Computed values

Q: What does DFT-r2SCAN give for the manganese iron cobalt antimonide MnFeCoSb (P2₁/m, #11)?
A: The weighted surface energy of the Wulff shape is 0.91 J/m2, the proportion of the equilibrium particle surface occupied by the dominant facet type is 26 %, the ECS flatness is 1.15, the elongation of the equilibrium crystal habit is 1.36, the sphericity (Wulff construction) is 0.88 and the energy of formation of a 5 nm nanocrystal is 0.131 eV atom⁻¹.

Task: estimate the DFT-r2SCAN result for rocksalt TiN (Fm3̄m, #225).
Answer: weighted surface energy of the Wulff shape 1.52 J/m2, ECS flatness 1, elongation of the equilibrium crystal habit 1 and energy of formation of a 5 nm nanocrystal -1.809 eV atom⁻¹

Task: estimate the DFT-r2SCAN result for Ta3S2 (Aem2).
Answer: weighted surface energy of the Wulff shape 0.47 J/m2, proportion of the equilibrium particle surface occupied by the dominant facet type 71 %, ECS flatness 3.88, elongation of the equilibrium crystal habit 1.89, sphericity (Wulff construction) 0.58 and energy of formation of a 5 nm nanocrystal -0.768 eV atom⁻¹

Q: What does DFT-r2SCAN give for CsCo24Ge26 (P-62m)?
A: The weighted surface energy of the Wulff shape is 0.64 J/m2, the proportion of the equilibrium particle surface occupied by the dominant facet type is 72 %, the ECS flatness is 4.85, the elongation of the equilibrium crystal habit is 1, the sphericity (Wulff construction) is 0.62 and the energy of formation of a 5 nm nanocrystal is 0.050 eV atom⁻¹.